Q: What does DFT (PBE) give for ZnCdO2 (space group P4/mmm)?
A: The average volume per atom is 12.0 Å³ per atom.

Q: What does DFT-LDA give for the (110) surface of CuPN2 (space group I-42d) (4.6 Å film)?
A: The IP is 5.95 eV.

Q: What does DFT (PBE) give for a Bi atom occupying a Zn lattice site in LaZnPO (space group No. 129) ((001) biaxial strain ε_∥ = -2.4% (ordered-cell indexing), 1 of 8 sublattice sites)?
A: The unit cell dimension a is 3.948 angstrom, the c-axis lattice parameter is 9.356 angstrom, the average distance from the impurity site to the 8 nearest atoms is 2.835 angstrom and the relative variation of the volume per atom is 2.445 %.

Q: What does DFT (PBEsol) give for BaSb2O6 (space group No. 162)?
A: The formation energy per atom is -1.96 eV/atom.

Task: estimate the DFT (PBEsol) result for a (110)-oriented surface of HfPdAl (space group No. 216) (d_slab = 4.3 Å).
Answer: work function φ 4.01 eV

Task: estimate the MS2 result for TaNbN (space group Cm).
Answer: DOS within ~0.4 eV of E_F 0.383 states/eV per atom

Task: estimate the DFT (PBEsol) result for Mg3ZnO4 (space group P4/mmm).
Answer: unit cell dimension a 2.991 angstrom, c-axis lattice parameter 8.447 angstrom, density 4.445 g cm⁻³, mean NN distance 2.102 angstrom and shortest interatomic contact 2.091 angstrom

Q: What does DFT (PBEsol) give for a neutral H interstitial in WGe2 (space group I4/mmm) (27-atom cell, Ge-rich)?
A: The defect formation energy is 1.01 eV.

Q: What does RPBE give for CuMgS2 (space group No. 12) (remark: doubtful: it includes the strain energy of another functional's geometry)?
A: The formation energy per atom is -0.62 eV/atom.

Q: What does DFT (PBEsol) give for V2MnCo (space group No. 123) (remark: without LO-TO splitting)?
A: The highest optical phonon frequency at Γ is 338 cm^-1.

Q: What does DFT (PBEsol) give for Al4BSb5 (space group No. 44)?
A: The unit cell dimension a is 4.204 angstrom, the lattice constant b is 21.22 angstrom, the c-axis lattice parameter is 6.007 angstrom, the density is 4.508 g cm⁻³, the mean NN distance is 2.516 angstrom and the mean shortest distance from Sb to any other atom is 2.458 angstrom.

Task: estimate the PBE+D2 result for Sb2Se3 (space group No. 62) (remark: doubtful: it includes the strain energy of another functional's geometry).
Answer: formation energy per atom -0.25 eV/atom
In the lab, Sb2Se3 (Pnma) shows a formation enthalpy of -128.7 kJ/mol, or -0.2668 eV/atom (298.15 K, weighted average of two determinations, calorimetry).

Q: What does DFT (PBEsol) give for a (110)-cut slab of CoSi2 (t ≈ 9 Å, outermost Si atoms replaced with Ti)?
A: The work function φ is 4.52 eV.

Q: What does DFT (PBE) give for Sn2PbGeSi4O16 (space group Cm) (remark: doubtful: it includes the strain energy of another functional's geometry)?
A: The ΔH_mix relative to SnGeSi2O8 (Pm) and SnPbSi2O8 (Pm) is 6.904 meV/atom.

Q: What does PBE+D3(BJ) give for a sheet of TaSe2 (space group P63/mmc) (4 layers)?
A: The cleaving energy is 0.57 J/m².

Task: estimate the r²SCAN+SOC result for a (11-20)-oriented surface of La2Al2I (space group No. 194) (d_slab = 8.7 Å).
Answer: work function φ 3.28 eV